First-principles data

B1 PbS, (001) facet, 9.0 Å thick film | HSEsol | ionization potential: 4.9 eV [experiment: PbS (Fm-3m): ionisation energy 5 eV (photoemission threshold)]